Calculated properties

formula	space group	system	method	remark	result
hafnon (hafnium silicate)	-	(B_{Si}–V_{O}) defect complex, lowest-energy configuration for each charge state	HSE06 hybrid DFT	not checked against measurements	ε(2+/1+) − E_v 0.15 eV; pressure coefficient of the (+2/+1) transition level relative to the valence band maximum -22 meV/GPa; pressure coefficient of the depth of the (+2/+1) charge transition level below the conduction band edge 47 meV/GPa
one N atom replacing one O atom in amorphous In-Ga-Zn oxide (In:Ga:Zn atomic ratio 1:2:1)	-	site-averaged value	r2SCAN meta-GGA	a learned potential made the glass; not checked against measurements, and a related check on crystals missed	ε(1+/1-) − E_v 0.82 eV
wurtzite GaN	P63mc	Re on Ga's site	HSE06 hybrid DFT	spin-orbit coupling matters here, and is left out; less sure for a partly filled d or f shell; the host's gap may be too narrow	ε(3+/2+) − E_v 0.49 eV; E_c − ε(3+/2+) 2.72 eV; ε(2+/1+) − E_v 2.03 eV; E_c − ε(2+/1+) 1.19 eV; ε(1+/0) − E_v 2.86 eV; E_c − ε(1+/0) 0.35 eV
O adsorbed on free-standing single-layer SnO	-	-	r²SCAN+rVV10	one charge is never the lowest in HSE06 (negative U); such values missed their lab check	ε(0/1-) − E_v 2.40 eV; E_c − ε(0/1-) 1.02 eV; absolute (0/-1) transition level (vacuum level = 0) -3.46 eV; ε(1-/2-) − E_v 2.18 eV; E_c − ε(1-/2-) 1.24 eV; absolute (-1/-2) transition level (vacuum level = 0) -3.67 eV
cubic indium oxide	-	Clᵢ center	HSE06 hybrid DFT	a lower state may be missing; the host's gap may be too narrow; this method missed its lab check	ε(3+/1+) − E_v 0.60 eV; E_c − ε(3+/1+) 2.01 eV; ε(1+/1-) − E_v 1.75 eV; E_c − ε(1+/1-) 0.86 eV
2H-tungsten diselenide	-	La_{W} center	HSE06 hybrid DFT	not converged with the cell's size; less sure for a partly filled d or f shell; a charge may not be stable; not checked against measurements	ε(2-/3-) − E_v 1.37 eV; E_c − ε(2-/3-) 0.14 eV
cubic diamond (carbon)	-	(Al_{C}–Hᵢ) defect complex, lowest-energy configuration for each charge state	r2SCAN meta-GGA	the pair may not be bound	ε(1-/2-) − E_v 4.35 eV; pressure coefficient of the (-1/-2) transition level relative to the valence band maximum 4 meV/GPa; pressure coefficient of the depth of the (-1/-2) charge transition level below the conduction band edge 1 meV/GPa
InGaZnO4	P2/m	vacancy of O, with its cations ordered, on the O site with 1 Ga + 3 In neighbours at a mean 2.15 Å, net spin 0 μB at charge +2 and 1 μB at charge +1, in a metastable form at charge +1	DD-r²SCAN	one charge is never the lowest (negative U)	ε(2+/1+) − E_v 3.42 eV; E_c − ε(2+/1+) 0.66 eV
germanium	-	W_{Ge} center, lowest-energy configuration for each charge state	DD-r²SCAN	the spin is unsure	ε(0/1-) − E_v 0.67 eV; pressure coefficient of the (0/-1) transition level relative to the valence band maximum -3 meV/GPa; pressure coefficient of the depth of the (0/-1) charge transition level below the conduction band edge 52 meV/GPa
Al substitutional at the Mo site of freestanding single-layer 2H-MoSe₂	-	-	rev-vdW-DF2	such values missed their lab check	ε(1-/2-) − E_v 1.58 eV; E_c − ε(1-/2-) -0.09 eV; absolute (-1/-2) transition level (vacuum level = 0) -3.95 eV
LiNbO3-type lithium tantalate	-	As_{O} center	DD-RSH-CAM	this method missed its lab check	ε(3+/1+) − E_v 4.74 eV; E_c − ε(3+/1+) 1.88 eV; ε(1+/1-) − E_v 4.83 eV; E_c − ε(1+/1-) 1.79 eV
rhombohedral YOF	R-3m	interstitial Ti	DD-RSH-CAM	a lower state may be missing; less sure for a partly filled d or f shell; the host's gap may be too wide; this method missed its lab check	ε(1+/0) − E_v 7.17 eV; E_c − ε(1+/0) 1.36 eV